We ran DFT (r2SCAN) on SrPd₅Sb₂ in Immm and found that its calculated band gap is 0.00 eV.
When ZrIBr₂ in Ama2 is calculated with hybrid DFT (HSE06), the calculated band gap is 0.72 eV.
When Rb3Rh2IrSe6 in C2/m is calculated with DFT (r2SCAN), the calculated band gap is 1.06 eV.
We ran DFT (r2SCAN) on SrLaMg6 in Amm2 and found that its calculated band gap is 0.00 eV.
We ran hybrid DFT (HSE06) on CuMg₆CoO₈ in P4/mmm and found that its calculated band gap is 0.96 eV.
When Cs2EuMgSb2 in P-4m2 is calculated with hybrid DFT (HSE06), the calculated band gap is 1.54 eV.
When CoRhSb₂ in P3̄m1 is calculated with hybrid DFT (HSE06), the calculated band gap is 0.00 eV.
We ran hybrid DFT (HSE06) on Tl₂HgPaBr₆ in P1 and found that its calculated band gap is 3.02 eV.